First-principles data

Compound & Case & Functional & Remark & O K-edge onset energy (σ = 0.25 Mb) [eV] & Centre of gravity of the oxygen K-edge X-ray absorption spectrum over 528–548 eV [eV] & X-ray absorption peak energy Ep (O K edge, 1st of 3 peaks) [eV] & Energy of the 2nd of 3 peaks in the O K-edge XANES [eV] & O K-edge absorption peak energy (3rd of 3 peaks) [eV] \\
\hline
low-density a-InGaZnO4 model with ρ = 5.53 g·cm⁻³ & O atom (neighbours Ga at 1.90 Å (which has 4 O), Ga at 1.97 Å (4 O), Zn at 2.09 Å (4 O), In at 2.36 Å (5 O)), quenched sample no. 8, free of defects, convolved with a 1 eV broadening function, energies calibrated on the observed peak of ZnO & LAK with a full core hole on r2SCAN geometries & such values missed their lab check; a learned potential made the glass & 532.86 & 538.48 & 534.5 & 537.2 & 542.1 \\